We ran DFT (r2SCAN) on YTa$_3$C$_4$ (space group Cmmm, orthorhombic) and found that its shear elastic modulus is 205 GPa and its tensile modulus is 493 GPa. When RbPbAsO$_4$ (space group P2$_1$/m, monoclinic) is calculated with DFT (r2SCAN), the shear elastic modulus is 8 GPa and the tensile modulus is 20 GPa. When Ti$_2$Si$_3$ (space group Fmmm, orthorhombic) is calculated with DFT (r2SCAN), the shear elastic modulus is 103 GPa and the tensile modulus is 247 GPa. We ran DFT (r2SCAN) on MgB$_2$C$_2$ (space group Ibam, orthorhombic) and found that its shear elastic modulus is 80 GPa and its tensile modulus is 205 GPa. When CaTl2 (space group P63/mmc) is calculated with r2SCAN+rVV10, the shear elastic modulus is 20 GPa and the tensile modulus is 52 GPa. We ran DFT (r2SCAN) on Zr$_2$SnN (space group P6$_3$/mmc, hexagonal) and found that its shear elastic modulus is 78 GPa and its tensile modulus is 198 GPa. We ran r2SCAN+U on La$_{16}$YNi$_7$Ir$_8$O$_{48}$ (space group P$\bar{1}$, triclinic) and found that its shear elastic modulus is 54 GPa and its tensile modulus is 146 GPa. We ran DFT (r2SCAN) on C54 TiGe$_2$ (space group Fddd, orthorhombic) and found that its shear elastic modulus is 92 GPa and its tensile modulus is 220 GPa.